| Crystal | Space group | Functional | Remark | ΔH_mix relative to LiCl (Fm-3m) and NaCl (Fm-3m) [meV per atom] |
|---|---|---|---|---|
| NaLiCl2 | P4/mmm, #123 | BLYP | doubtful: it includes the strain energy of another functional's geometry | 31.34 |